1. Si, rhodium interstitial defect, charge +1, spin 1, about Td symmetry: DD-PBE0 on HSE06 geometries combined contribution of all rhodium atoms to the net spin magnetisation 0.67 electrons, combined contribution of all silicon atoms to the net spin magnetisation 1.33 electrons